First-principles data

HSE gives Bi at the Ge position (BiGe) in Zn2GeO4 (R-3) (substitution level 1/6) (remark: doubtful: it includes the strain energy of another functional's geometry) a substitutional energy of 4.33 eV.
PET-OMat-S (machine-learned potential) predicts that the (101) surface of Ta5Cu4Ge4 (I4/m) (6.9 Å film) has a surface energy of 1.89 J/m^2.
HSE predicts that Pb2O3 (Pnma) has a lattice parameter along the a axis of 5.987 Å, a unit-cell parameter b of 8.438 Å, a c of 5.863 Å, a mass density of 10.37 g/cm3, a mean nearest-neighbor separation of 2.217 Å and a smallest interatomic separation of 2.154 Å. Measurements on Pb2O3 (monoclinic, P21/c) find a density of 10.05 g/cm³.
r²SCAN gives Au at the Pd position (AuPd) in La5PdCu2 (Fmmm) (substitution level 1/4) (remark: doubtful: it includes the strain energy of another functional's geometry) a substitutional energy of -0.20 eV.
r²SCAN gives a neutral vacant Sr site (VSr) (next to 3 Ag and 2 Pd) in Sr7Pd2Ag2 (Imm2) (33 atoms/cell) (remark: doubtful: the result may have an error that comes from the set-up or the analysis) an average outward movement of the atoms coordinating the defect site of 0.076 Å.
optB88-vdW predicts that a neutral Zr vacancy (next to 2 C and 4 N) in ZrNbCN (Pmm2) (32-atom cell) has a DOS near EF (about ±0.4 eV) of 0.332 states/eV per atom.
r²SCAN predicts that a neutral vacant Ga site (VGa) in ZrAuGa (P3m1) (54 atoms/cell) has an average outward movement of the atoms coordinating the defect site of -0.073 Å and a maximum atomic displacement in the host lattice of 0.160 Å.
GGA-PBEsol predicts that Sr4CaO5 (I4/m) (remark: doubtful) has an electron band mass of 0.52 m0.
GGA-PBEsol predicts that a (100) thin film of K2CaBr4 (thickness t ≈ 12 Å (ordered-cell indices)) has a lattice parameter along the a axis of 4.234 Å, a unit-cell parameter b of 8.888 Å, a mean nearest-neighbor separation of 2.980 Å and an out-of-plane distance between the outermost atoms of 10.03 Å.
GGA-PBEsol gives BeAg2SiTe3Se (P1) an optical absorption threshold at 10 per micron of 1.731 eV, an optical reflectivity at a wavelength of 589 nm of 35.96 %, a real refractive index (589 nm) of 3.480, an extinction coefficient k at 589 nm of 1.292, a real refractive index (193 nm) of 1.639 and an extinction coefficient k at 193 nm of 2.040.
r²SCAN predicts that Ni substituting for Mn in MnRh2Ga (Fm-3m) (25% Ni) has a lattice parameter along the a axis of 6.000 Å, an average of the 8 shortest interatomic distances from the doping site of 2.566 Å and a lattice volume change on a per-atom basis of -1.073 %.
LDA predicts that TiTcCoSn (F-43m) has a DOS near EF (about ±0.2 eV) of 0.260 states/eV per atom and an average band velocity magnitude at EF of 2.003 10⁵ m/s.